A (010) slab of Nb6Ti2Zr [C2/m] (6.9-Å-thick slab) was studied in HSE06 hybrid DFT, where its calculated band gap equals 0.00 eV.
A (010) thin film of Cu2NiTi (thickness ≈ 8 Å, indices referred to the ordered cell) was studied in mBEEF, where its calculated band gap equals 0.00 eV.
Within DFT-LDA, ordered Hf0.75Ti0.25Se2 [R-3m] is found to have a calculated band gap of 0.00 eV.
The (110) surface of HfTiMnRh [P4mm] (4.4 Å film) was studied in PBEsol+DMFT, where its calculated band gap equals 0.00 eV.